r2SCAN gives AgMnPtO6 (space group C2/c) a mean Bader charge (Ag) of 1.25 e, a mean Bader charge (Mn) of 1.99 e, a mean Bader charge (Pt) of 1.88 e and a mean Bader charge (O) of -0.85 e.
r2SCAN gives orthorhombic Mg1 O3 Po1 (space group No. 62) a mean Bader charge (Mg) of 1.76 e, a mean Bader charge (Po) of 2.36 e and a mean Bader charge (O) of -1.37 e.
r2SCAN gives orthorhombic B2 Mn1 V1 (space group No. 62) a mean Bader charge (V) of 1.26 e, a mean Bader charge (Mn) of 0.33 e and a mean Bader charge (B) of -0.80 e.
r2SCAN predicts that orthorhombic dicobalt nitride (Co2N) (space group No. 65) has a mean Bader charge (Co) of 0.64 e and a mean Bader charge (N) of -1.28 e.
r2SCAN+rVV10 predicts that monoclinic Bi1 Br6 Tb1 (space group No. 5) has a mean Bader charge (Tb) of 2.02 e, a mean Bader charge (Bi) of 1.52 e and a mean Bader charge (Br) of -0.59 e.
r2SCAN gives LaScPd2Si2 (space group P-3m1) a mean Bader charge (La) of 1.60 e, a mean Bader charge (Sc) of 1.61 e, a mean Bader charge (Pd) of -1.13 e and a mean Bader charge (Si) of -0.48 e.
r2SCAN predicts that tetragonal Al1 Au1 Sc2 (space group No. 123) has a mean Bader charge (Sc) of 1.49 e, a mean Bader charge (Au) of -2.10 e and a mean Bader charge (Al) of -0.87 e.
r2SCAN predicts that tetragonal Ga2 Nb1 Ni9 (space group No. 123) has a mean Bader charge (Nb) of 1.28 e, a mean Bader charge (Ni) of -0.24 e and a mean Bader charge (Ga) of 0.44 e.
r2SCAN gives monoclinic Ag4 Al7 Ca3 (space group No. 12) a mean Bader charge (Ca) of 1.37 e, a mean Bader charge (Ag) of -1.76 e and a mean Bader charge (Al) of 0.42 e.
r2SCAN+U predicts that monoclinic Ba1 F6 Li1 Ti1 (space group No. 15) has a mean Bader charge (Li) of 0.92 e, a mean Bader charge (Ba) of 1.77 e, a mean Bader charge (Ti) of 2.20 e and a mean Bader charge (F) of -0.81 e.
r2SCAN gives monoclinic Al2 Sr2 Zn1 (space group No. 12) a mean Bader charge (Sr) of 1.27 e, a mean Bader charge (Zn) of -0.98 e and a mean Bader charge (Al) of -0.78 e.
r2SCAN predicts that monoclinic F6 Li1 Na2 Pd1 (space group No. 14) has a mean Bader charge (Na) of 0.91 e, a mean Bader charge (Li) of 0.92 e, a mean Bader charge (Pd) of 1.58 e and a mean Bader charge (F) of -0.72 e.
r2SCAN predicts that tetragonal In4 Mg5 Pd4 (space group No. 87) has a mean Bader charge (Mg) of 1.51 e, a mean Bader charge (Pd) of -1.90 e and a mean Bader charge (In) of 0.01 e.
r2SCAN gives monoclinic Na2 Pu1 Se4 Ti1 (space group No. 10) a mean Bader charge (Na) of 0.86 e, a mean Bader charge (Pu) of 1.72 e, a mean Bader charge (Ti) of 1.59 e and a mean Bader charge (Se) of -1.26 e.
r2SCAN gives tetragonal Ag1 La1 Ni1 Si2 (space group No. 129) a mean Bader charge (La) of 1.53 e, a mean Bader charge (Ni) of -0.73 e, a mean Bader charge (Ag) of -0.36 e and a mean Bader charge (Si) of -0.22 e.
r2SCAN predicts that TiW (space group P21/m) has a mean Bader charge (Ti) of 0.95 e and a mean Bader charge (W) of -0.95 e.
r2SCAN gives orthorhombic Bi2 Ca1 F11 (space group No. 72) a mean Bader charge (Ca) of 1.75 e, a mean Bader charge (Bi) of 2.84 e and a mean Bader charge (F) of -0.68 e.
r2SCAN predicts that tetragonal C1 Co1 Rh2 Y1 (space group No. 123) has a mean Bader charge (Y) of 1.70 e, a mean Bader charge (Co) of 0.12 e, a mean Bader charge (Rh) of -0.43 e and a mean Bader charge (C) of -0.96 e.
r2SCAN predicts that rhombohedral Au2 Bi1 Ga1 (space group No. 166) has a mean Bader charge (Au) of -0.64 e, a mean Bader charge (Ga) of 0.65 e and a mean Bader charge (Bi) of 0.63 e.
r2SCAN+rVV10 gives orthorhombic Ba1 Sb2 Te4 (space group No. 43) a mean Bader charge (Ba) of 1.39 e, a mean Bader charge (Sb) of 0.65 e and a mean Bader charge (Te) of -0.67 e.
r2SCAN+rVV10 predicts that triclinic C13H12N4O (space group No. 2) has a mean Bader charge (C) of 0.35 e, a mean Bader charge (H) of 0.07 e, a mean Bader charge (O) of -1.20 e and a mean Bader charge (N) of -1.05 e.
r2SCAN gives cubic Ga2 Nd3 Ni6 (space group No. 229) a mean Bader charge (Nd) of 1.19 e, a mean Bader charge (Ni) of -0.49 e and a mean Bader charge (Ga) of -0.29 e.
r2SCAN predicts that tetragonal Au1 Ba2 Ge4 Pd3 (space group No. 115) has a mean Bader charge (Ba) of 1.28 e, a mean Bader charge (Pd) of -0.62 e, a mean Bader charge (Au) of -0.71 e and a mean Bader charge (Ge) of 0.00 e.
r2SCAN gives tetragonal Cu5 Ge1 Zn2 (space group No. 139) a mean Bader charge (Cu) of -0.04 e, a mean Bader charge (Zn) of 0.17 e and a mean Bader charge (Ge) of -0.12 e.